Simulation summary

Compound	Space group	System	Method	Remark	A_iso(¹³⁹La) [MHz]	Lanthanum-139 axial hyperfine parameter b (with A∥ = a + 2b) [MHz]
hexagonal La2O3	P-3m1	Ge on La's site next to Si on La's site, charge -1, spin 1/2, about C1 symmetry, nucleus: La with 7 O at 2.39 to 2.88 Å, 3.48 Å from the atom with the most spin	PBEsol on HSE06 geometries	this charge is never the stable one; the isotropic part lacks core polarization	59.7	12.6